Calculated properties

1. Ag3Rb2CsAs2 (space group R-3m, #166): DFT (r2SCAN) C44 13.44 GPa, Poisson's ratio (Voigt–Reuss–Hill average) 0.295, polycrystalline longitudinal sound velocity 2.710 km s⁻¹, transverse sound velocity vt of the polycrystalline aggregate 1.460 km s⁻¹, Debye temperature from elastic constants 154.7 K
2. Bi4Sc5Se (space group I4/mmm, #139): MACE-MPA-0 (machine-learned potential) C44 27.27 GPa, Poisson's ratio (Voigt–Reuss–Hill average) 0.255, polycrystalline longitudinal sound velocity 3.841 km s⁻¹, transverse sound velocity vt of the polycrystalline aggregate 2.203 km s⁻¹, Debye temperature from elastic constants 245.8 K
3. GaCoFeSi (space group F-43m, #216): DFT-PBEsol C44 109.3 GPa, Poisson's ratio (Voigt–Reuss–Hill average) 0.316, polycrystalline longitudinal sound velocity 6.612 km s⁻¹, transverse sound velocity vt of the polycrystalline aggregate 3.428 km s⁻¹, Debye temperature from elastic constants 516.3 K
4. Pd5Ir (space group P-6m2, #187): PET-MAD-S 1.6 (machine-learned potential) C44 40.40 GPa, Poisson's ratio (Voigt–Reuss–Hill average) 0.366, polycrystalline longitudinal sound velocity 4.426 km s⁻¹, transverse sound velocity vt of the polycrystalline aggregate 2.032 km s⁻¹, Debye temperature from elastic constants 277.6 K